When a (10-12)-oriented CrYTeO6 surface (P-31c, No. 163) is calculated with r2SCAN+U, the γ_surf is 1.33 J/m^2. We ran r²SCAN on the (010) surface of La3Pt2Si3 (Cmcm) and found that its work function Φ is 3.04 eV. We ran r2SCAN+rVV10, for its lowest face on AuGeTe (Pmn21, No. 31) and found that its surface energy is 0.20 J/m^2 and its work function Φ is 4.75 eV. When ZnAg2GeSeS3 (Cm, No. 8) is calculated with G0W0 from r2SCAN (with r2SCAN's spin-orbit coupling added), the calculated lowest direct G₀W₀ quasiparticle gap including SOC is 1.56 eV and the calculated direct QP gap minus fundamental QP gap (G_0W_0, SOC included) is 0.00 eV.